Simulation summary

Formula & Symmetry & Theory & Volume per atom [Å³ per atom] \\
\hline
Sm$_{3}$FeO$_{6}$ & Cmc2$_{1}$, No. 36 & PBE+U & 14.6 \\